Simulation summary

Calculations on a 5-layer stack of MoS2 in AbA CaC AcA CaC AcA stacking (sites lettered from the bottom, anions in capitals) with rev-vdW-DF2 (remark: not checked against measurements) yield an interlayer distance between the facing atomic planes of layers 1 and 2 from the bottom of 3.018 Å, an interlayer distance between the facing atomic planes of layers 2 and 3 from the bottom of 3.041 Å, an interlayer distance between the facing atomic planes of layers 3 and 4 from the bottom of 3.041 Å and an interlayer distance between the facing atomic planes of layers 4 and 5 from the bottom of 3.042 Å.
With rev-vdW-DF2, we obtain for a 5-layer stack of WS2 in AbA CaC AcA BaB AbA stacking (sites lettered from the bottom, anions in capitals) (remark: not checked against measurements) an interlayer distance between the facing atomic planes of layers 1 and 2 from the bottom of 3.051 Å, an interlayer distance between the facing atomic planes of layers 2 and 3 from the bottom of 3.055 Å, an interlayer distance between the facing atomic planes of layers 3 and 4 from the bottom of 3.050 Å and an interlayer distance between the facing atomic planes of layers 4 and 5 from the bottom of 3.056 Å.
With optB86b-vdW, we obtain for 5L WSe2 (AbA CaC AcA CbC BcB) (sites lettered from the bottom, anions in capitals) (remark: not checked against measurements) an interlayer distance between the facing atomic planes of layers 1 and 2 from the bottom of 3.200 Å, an interlayer distance between the facing atomic planes of layers 2 and 3 from the bottom of 3.189 Å, an interlayer distance between the facing atomic planes of layers 3 and 4 from the bottom of 3.199 Å and an interlayer distance between the facing atomic planes of layers 4 and 5 from the bottom of 3.187 Å.
With optB86b-vdW, we obtain for 3-layer MoSe2 with mixed 3R/2H stacking (AbA BcB CbC) (sites lettered from the bottom, anions in capitals) (remark: not checked against measurements) an interlayer distance between the facing atomic planes of layers 1 and 2 from the bottom of 3.169 Å and an interlayer distance between the facing atomic planes of layers 2 and 3 from the bottom of 3.175 Å.
With r²SCAN+rVV10, we obtain for a MoS2/MoS2/WS2 trilayer (bottom to top) with AbA BaB AcA stacking (sites lettered from the bottom, anions in capitals, strained to a common lattice) (remark: not checked against measurements) an interlayer distance between the facing atomic planes of layers 1 and 2 from the bottom of 3.120 Å and an interlayer distance between the facing atomic planes of layers 2 and 3 from the bottom of 3.119 Å.
Calculations on a 5-layer stack of BN in Ab Bc Cb Ba Ab stacking (sites lettered from the bottom, anions in capitals) with DFT (LDA) (remark: not checked against measurements) yield an interlayer distance between the facing atomic planes of layers 1 and 2 from the bottom of 3.229 Å, an interlayer distance between the facing atomic planes of layers 2 and 3 from the bottom of 3.254 Å, an interlayer distance between the facing atomic planes of layers 3 and 4 from the bottom of 3.229 Å and an interlayer distance between the facing atomic planes of layers 4 and 5 from the bottom of 3.254 Å.
With DFT (LDA), we obtain for a 5-layer stack of InSe in AbbA BccB AbbA BccB AbbA stacking (sites lettered from the bottom, anions in capitals) (remark: not checked against measurements) an interlayer distance between the facing atomic planes of layers 1 and 2 from the bottom of 2.869 Å, an interlayer distance between the facing atomic planes of layers 2 and 3 from the bottom of 2.872 Å, an interlayer distance between the facing atomic planes of layers 3 and 4 from the bottom of 2.872 Å and an interlayer distance between the facing atomic planes of layers 4 and 5 from the bottom of 2.869 Å.
With DFT (LDA), we obtain for a three-layer MoSe2/WSe2/MoSe2 van der Waals heterostructure with the bottom-to-top stacking sequence AbA CaC AbA (sites lettered from the bottom, anions in capitals, strained to a common lattice) (remark: not checked against measurements) an interlayer distance between the facing atomic planes of layers 1 and 2 from the bottom of 3.059 Å and an interlayer distance between the facing atomic planes of layers 2 and 3 from the bottom of 3.059 Å.
With r²SCAN+rVV10, we obtain for a 5-layer stack of H-MoTe2 in AbA CaC AbA CaC AbA stacking (sites lettered from the bottom, anions in capitals) an interlayer distance between the facing atomic planes of layers 1 and 2 from the bottom of 3.571 Å, an interlayer distance between the facing atomic planes of layers 2 and 3 from the bottom of 3.563 Å, an interlayer distance between the facing atomic planes of layers 3 and 4 from the bottom of 3.563 Å and an interlayer distance between the facing atomic planes of layers 4 and 5 from the bottom of 3.571 Å.
With rev-vdW-DF2, we obtain for a stack of α-In2Se3 (fourfold side down), α-In2Se3 (fourfold side down) and α-In2Se3 (fourfold side up) (bottom to top) in AbBcA CbBaC AcBbA stacking (sites lettered from the bottom, anions in capitals) (remark: not checked against measurements; rough, as the gap is nearly or fully closed) an interlayer distance between the facing atomic planes of layers 1 and 2 from the bottom of 2.970 Å and an interlayer distance between the facing atomic planes of layers 2 and 3 from the bottom of 3.004 Å.